Calculated properties

monoclinic Ag3SnP7 [No. 11] | GLLB-SC | hole mass (harmonic mean over directions) 0.600 m_e
tetragonal barium iron niobate [No. 123], sheared by +2.4% between the [100] and [001] axes | DFT (PBE) | density of states within about 0.2 eV of the Fermi level 0.248 states/eV per atom | spin polarisation near the Fermi level -49.56 % | largest spin moment on one atom 3.536 μB | energy relative to the unstrained cell 2.098 meV/atom | shear stress 2.047 GPa